{"formula": "amorphous Si3N4 with 4.3 NH2 and 4.3 NH per nm²", "case": "reaction NH2* + aniline → NHPh* + NH3, 1.16 nm² cell, gas at 10 Pa", "xc": "transition-state theory on HSE06-D3(BJ)//r2SCAN+rVV10", "remark": "r2SCAN+rVV10 missed its lab check on sticking probabilities; its edge-sharing tetrahedra may be unusually reactive; one patch of a glass that a learned potential made; the adsorbed and transition states count from slightly different forms of the surface; the slab has a lower form; with estimated vibrations", "log10 of the net rate per site in s⁻¹, ignoring competing reactions (150 °C)": -11.9, "log10 of the net rate per site in s⁻¹, ignoring competing reactions (250 °C)": -9.9, "log10 of the net rate per site in s⁻¹, ignoring competing reactions (350 °C)": -8.5, "log10 of the net rate per site in s⁻¹, ignoring competing reactions (450 °C)": -7.5}
{"formula": "(001)-oriented SrRuO3/P4mm-PbTiO3/SrRuO3 heterostructure with RuO2-terminated electrodes under short-circuit boundary conditions", "case": "9 cation planes thick, ending in PbO, cubic perovskite SrRuO3 strained to fit the film, abrupt single-domain model, planes counted from the interface that the polarization points away from", "xc": "r2SCAN+rVV10", "remark": "not checked against measurements", "density of states at the Fermi level in cation plane 1 [per eV per cation]": 0.033, "density of states at the Fermi level in cation plane 2 [per eV per cation]": 0.0098, "density of states at the Fermi level in cation plane 3 [per eV per cation]": 0.0016, "density of states at the Fermi level in cation plane 4 [per eV per cation]": 0.00045, "density of states at the Fermi level in cation plane 5 [per eV per cation]": 0.00012, "density of states at the Fermi level in cation plane 6 [per eV per cation]": 0.00089}
{"formula": "alpha-Ga2O3", "sg": "R-3c", "case": "Ta on Ga's site, charge +2, no free-carrier scattering, averaged over directions", "xc": "PBEsol (partly with r2SCAN force constants) + T-matrix and Boltzmann transport", "remark": "the same calculation in r2SCAN missed its lab check on dopants that give free carriers; the defect's scattering is probably a little low", "threshold defect concentration (lowering the lattice thermal conductivity at 300 K by 10%) [cm⁻³]": 3.9e+19, "threshold defect concentration (lowering the lattice thermal conductivity at 300 K by 50%) [cm⁻³]": 7.6e+20}
{"formula": "AlN(0001), with NH2 on three in four of the top Al atoms and NH3 on the rest", "case": "reaction N-H* + HfCp(OMe)3 → N-Hf(OMe)3* + CpH (HfCp(OMe)3 = (cyclopentadienyl)trimethoxohafnium), 1.00 nm² cell", "xc": "rev-vdW-DF2//r2SCAN+rVV10", "remark": "r2SCAN+rVV10 missed its lab check on barriers; a lower path may exist; the polar slab has an unscreened field", "activation barrier (from the adsorbed state) [eV]": 1.85, "transition-state energy (relative to the separated reactants) [eV]": 1.20}
{"formula": "a-InGaZnO4 cooled at a rate of 3 × 10¹² K/s", "case": "O atom (bonded to 3 Ga; 2.66 Å from the defect) at interstitial H (charge +1; as a hydroxyl; nearest metals Ga at 2.3 Å, Ga at 2.6 Å, In at 2.8 Å, In at 3.1 Å and In at 3.1 Å)", "xc": "HSE06 on r2SCAN geometries", "remark": "such values missed their lab check; a learned potential made the glass", "quadrupole coupling C_Q of ¹⁷O [MHz]": 5.70}
{"formula": "bare TiN(100)", "case": "butanethiol adsorbed, 1.16 nm² cell", "xc": "rev-vdW-DF2//r2SCAN+rVV10", "remark": "not checked against measurements", "molecular adsorption energy (negative if bound) [eV]": -0.93}
{"formula": "polar dissociation of an isolated RhH2Cl molecule by electron impact to isomerized RhHCl⁺ and H⁻", "xc": "CCSD(T)//ωB97X-D3(BJ)", "remark": "not checked against measurements; a species has a lower, rearranged form", "thermochemical threshold energy at 0 K [eV]": 10.16}
{"formula": "asymmetric 22° grain boundary in hexagonal close-packed ruthenium with boundary planes (10 -9 -1 7)/(5 -11 6 7)", "xc": "r2SCAN + Landauer transport", "remark": "this method missed its lab check", "specific resistance [fΩ m²]": 0.662, "mean electron reflection probability (incident from the (10 -9 -1 7) grain) [%]": 50.7, "mean electron reflection probability (incident from the (5 -11 6 7) grain) [%]": 51.9, "Landauer conductance per area [×10¹⁵ S/m²]": 0.7742}
{"formula": "clean Mo(110) surface", "case": "Cl atom (in ClMoO; bonded to Mo, and to Mo of the surface) of reacted MoOCl4 (split into ClMoO (on Mo) and 3 × Cl (on Mo)), adsorbed at an areal density of 0.89/nm²", "xc": "r2SCAN+rVV10", "remark": "other products may be lower", "bond length Cl-Mo [Å]": 2.38, "bond length Cl-Mo (to the surface) [Å]": 2.56, "height above the adsorbate-free surface's top heavy atom [Å]": 2.7}
{"formula": "diamond-cubic Ge", "sg": "Fd-3m", "case": "Re on Ge's site, charge -1", "xc": "GGA-PBEsol", "remark": "the host's gap nearly or wholly closes in this functional", "on-site force constant of Re (in any direction) [eV/Å²]": 20.9}
{"formula": "gas-phase dissociative electron attachment e⁻ + PCl2(OtBu) → PCl2 + OtBu⁻", "xc": "PBE0-D3(BJ)//ωB97X-D3(BJ)", "remark": "not checked against measurements", "thermochemical threshold energy at 0 K [eV]": 1.83}
{"formula": "Si", "sg": "Fd-3m", "case": "ordered alloy formed by replacing 1 out of every 16 Si atoms with Sb, F-43m Si15Sb cell, zero net charge, (111)[11-2] shear deformation with all other strains free to relax", "xc": "r²SCAN", "shortest Si-Sb distance (among the unstrained crystal's neighbours, at the highest stress) [Å]": 2.57, "longest Si-Sb distance (among the unstrained crystal's neighbours, at the highest stress) [Å]": 2.68, "shortest Si-Si distance (among the unstrained crystal's neighbours, at the highest stress) [Å]": 2.33, "longest Si-Si distance (among the unstrained crystal's neighbours, at the highest stress) [Å]": 2.48}
{"formula": "an isolated pair of neutral K and Cu atoms", "case": "lowest electronic state found, relative to the separate atoms", "xc": "scalar-relativistic r2SCAN", "remark": "not checked against measurements", "interaction energy (0.5 Å apart) [eV]": 1048.1, "interaction energy (0.6 Å apart) [eV]": 556.0, "interaction energy (0.7 Å apart) [eV]": 306.3, "interaction energy (0.8 Å apart) [eV]": 180.0, "interaction energy (0.9 Å apart) [eV]": 111.6, "interaction energy (1 Å apart) [eV]": 71.13}
{"formula": "α-cristobalite SiO2(101) surface with 4.9 single silanol groups per nm²", "case": "Al atom (bonded to C, and to O of the surface) of intact adsorbed AlMe, adsorbed at an areal density of 0.61/nm²", "xc": "r2SCAN ΔSCF on r2SCAN+rVV10 geometries", "remark": "not checked against measurements", "core-level Al 2p3/2 binding-energy shift (relative to Al bonded to C in gaseous AlMe) [eV]": -2.25, "initial-state part of the Al 2p3/2 shift (relative to Al bonded to C in gaseous AlMe) [eV]": -0.77, "final-state (screening) part of the Al 2p3/2 shift (relative to Al bonded to C in gaseous AlMe) [eV]": -1.48}
{"formula": "isolated neutral Ca–Ge diatomic system", "case": "lowest-lying state found, classical elastic scattering, repulsive part of the interaction, vs. relative kinetic energy", "xc": "scalar-relativistic LDA", "remark": "not checked against measurements", "momentum-transfer cross section (at 100 eV) [Å²]": 3.74, "momentum-transfer cross section (at 300 eV) [Å²]": 2.20, "momentum-transfer cross section (at 1000 eV) [Å²]": 1.09, "momentum-transfer cross section (at 3000 eV) [Å²]": 0.543}
{"formula": "GdScO3 crystallized in a perovskite lattice", "case": "(001)-oriented film under 0% biaxial strain, Pnma phase, pseudocubic axes with a ≤ b, single domain, constant strain, T = 0 K", "xc": "GGA-PBEsol", "remark": "not checked against measurements; functionals give different space groups", "permittivity between fields of ±1 MV/cm (normal to the film)": 24.4, "polarization induced by 1 MV/cm (normal to the film) [μC/cm²]": 2.07, "energy density stored at 1 MV/cm (normal to the film) [J/cm³]": 1.03}
{"formula": "H-covered Si(001)-2×1", "case": "reaction Si3H8(g) + H* → Si2H5* + SiH4(g) (exchange with a surface group; the molecule's Si atom gives one of its own H atoms to the leaving group, and takes the surface's) at a surface Ge atom next to Ge, 2.36 nm² cell", "xc": "r2SCAN+rVV10", "length of the new Si-Ge bond in the product [Å]": 2.39, "length of the new Si-H bond in the product [Å]": 1.49}
{"formula": "gas-phase reaction MoCl5 + Si(NH2)4 → Mo(NHSi(NH2)3)Cl4 + HCl", "case": "second reactant: a molecular model of an amino group; surface modeled: silicon nitride", "xc": "ωB97X-D3(BJ)", "H-Cl distance (new bond in the second product) [Å]": 1.28, "H-Cl Mayer bond order (new bond in the second product)": 0.99}
{"formula": "gaseous SiHFI", "case": "name: fluoroiodosilyl radical", "xc": "ωB97X-D3(BJ)", "zero-point energy [eV]": 0.314}
{"formula": "tetragonal Pt5ZnAs", "sg": "P4/mmm", "xc": "r²SCAN", "lattice constant a [Å]": 3.924, "lattice constant c [Å]": 7.121}
{"formula": "amorphous oxide with a metal composition of In:Ga:Zn = 3:1:2", "case": "Zn atom (bonded to 4 O; 2.86 Å from the defect) at an O vacancy (charge 0; the missing O was bonded to 1 In, 1 Ga and 2 Zn; nearest metals Ga at 1.7 Å, In at 1.9 Å, Zn at 2.4 Å, Zn at 2.9 Å and Zn at 2.9 Å)", "xc": "HSE06 on r2SCAN geometries", "remark": "such values missed their lab check; a learned potential made the glass; includes a lasting rearrangement of the glass", "quadrupole coupling C_Q of ⁶⁷Zn [MHz]": -19.1}
{"formula": "the gas-phase dissociative electron attachment e⁻ + Ir(OAc) → Ir⁻ + OAc", "xc": "CCSD(T)//ωB97X-D3(BJ)", "remark": "not checked against measurements; a ground state's spin is unsure", "thermochemical threshold energy at 0 K [eV]": 1.54}
{"formula": "gas-phase dissociative ionization e⁻ + SnCl3(NEt2) → SnCl3 + NEt2⁺ (rearranged) + 2 e⁻", "xc": "ωB97M-V//ωB97X-D3(BJ)", "remark": "not checked against measurements", "thermochemical threshold energy at 0 K [eV]": 7.62}
{"formula": "monoclinic HfO2", "case": "Al incorporated on the Hf sublattice, charge +1, spin 1, about C1 symmetry, nucleus: O with 1 Al at 1.99 Å and 3 Hf at 2.20 to 2.55 Å, 3.07 Å from the atom with the most spin", "xc": "HSE", "remark": "a lower, rearranged state exists", "isotropic ¹⁷O hyperfine coupling a [MHz]": -7.84, "axial ¹⁷O hyperfine coupling b (A∥ = a + 2b) [MHz]": -7.04, "quadrupole coupling eQVzz/h of ¹⁷O [MHz]": -1.99, "field-gradient asymmetry η": 0.81, "net spin on the atom (in its Voronoi cell) [electrons]": 0.084, "net s spin on the atom (in its PAW sphere) [electrons]": 0.003}
{"formula": "bare monoclinic ZrO2(-111)", "case": "etch step NF3(g) → 2 F (each on 1 Zr) + F (on 2 Zr) + N (on 1 O), which forms NO, where the NO is held as a cation (NF3 breaking its N-F bond), 1.33 nm² cell", "xc": "HSE06-D3(BJ)//r2SCAN+rVV10", "remark": "not checked against measurements", "activation barrier (from the adsorbed state) [eV]": 0.63, "transition-state energy (relative to the separated reactants) [eV]": 0.25, "reverse barrier [eV]": 5.36, "overall barrier (largest rise from any state to a later one) [eV]": 0.63}
{"formula": "4H-SiC(0001) slab whose top-layer Si atoms are each capped with a single H", "case": "etch step (*C)3SiH + H2O(g) → (*C)2SiH(OH) + *CH (H2O breaking the Si-C back bond), in-plane cell area of 0.98 nm²", "xc": "transition-state theory on HSE06-D3(BJ)//r2SCAN+rVV10 with a ωB97M-V cluster correction", "remark": "r2SCAN+rVV10 missed its lab check on barriers; on the hexagonally stacked one of this polytype's two terraces", "log10 of the rate of crossing the barrier in s⁻¹ (from the gas at 1 Torr, per free site, 25 °C)": -37.3, "log10 of the rate of crossing the barrier in s⁻¹ (from the gas at 1 Torr, per free site, 250 °C)": -20.4, "log10 of the rate of crossing the barrier in s⁻¹ (from the gas at 1 Torr, per free site, 600 °C)": -11.4, "log10 of the rate constant of crossing the barrier in s⁻¹ (from the adsorbed state, 25 °C)": -31.3}
{"formula": "gas-phase reaction SnHMe3 → SnMe3 + H", "xc": "a collision-limit estimate on ωB97M-V//PBE0-D3(BJ)", "remark": "not checked against measurements", "log10 of an upper bound on the high-pressure rate constant in s⁻¹ (200 °C)": -18.6, "log10 of an upper bound on the high-pressure rate constant in s⁻¹ (300 °C)": -12.4, "log10 of an upper bound on the high-pressure rate constant in s⁻¹ (400 °C)": -8.1}
{"formula": "gaseous CrO2(OH)2", "case": "name: dihydroxodioxochromium", "xc": "ωB97X-D3(BJ)", "Hirshfeld charge on the Cr atom [e]": 0.83, "Hirshfeld charge on each lone O on the central Cr [e]": -0.28, "Hirshfeld charge on each hydroxo ligand [e]": -0.13}
{"formula": "monoclinic La4C5Cl2", "sg": "C2/m", "case": "crystal structure from r²SCAN, cell edges b, c, a in order of increasing length", "xc": "r2SCAN with spin–orbit coupling", "product ρλ of resistivity and mean free path (constant mean free path, from the conductivity's mean over directions) [×10⁻¹⁶ Ω m²]": 29.1}
{"formula": "amorphous oxide with a metal composition of In:Ga:Zn = 1:2:1", "case": "interstitial H (charge 0; as H on metal; nearest metals Zn at 1.7 Å, Ga at 2.5 Å, Ga at 2.8 Å, Ga at 2.9 Å and In at 2.9 Å)", "xc": "HSE06 on r2SCAN geometries", "remark": "not checked against measurements; a learned potential made the glass; this form is never the stable one in HSE06", "standard deviation of the whole ESR pattern from In, Ga and H hyperfine splittings [mT]": 19.6, "standard deviation of the whole ESR pattern from In, Ga and H hyperfine splittings (without the nucleus that adds most) [mT]": 3.5, "participation ratio of the spin (as a share of a cell of about 170 atoms)": 0.029}
{"formula": "gaseous RuClBr3", "case": "name: tribromochlororuthenium", "xc": "PBE0-D3(BJ)//ωB97X-D3(BJ)", "remark": "not checked against measurements; a ground state's spin is unsure", "adiabatic electron affinity [eV]": 3.95, "anion vertical detachment energy [eV]": 4.34}
{"formula": "HCHO(ads) → CH2(ads) + O(ads) on Si-terminated IrSi(011) (axes b < a < c)", "xc": "harmonic transition-state theory on r2SCAN+rVV10//rev-vdW-DF2", "remark": "the same calculation in rev-vdW-DF2 missed its lab check on barriers", "log10 of the forward rate constant in s⁻¹ (200 °C)": -0.5, "log10 of the forward rate constant in s⁻¹ (300 °C)": 1.9, "log10 of the forward rate constant in s⁻¹ (400 °C)": 3.6, "log10 of the backward rate constant in s⁻¹ (300 °C, per site at unit coverages)": 4.2, "log10 of the reaction probability per collision from the gas (300 °C)": 0.0}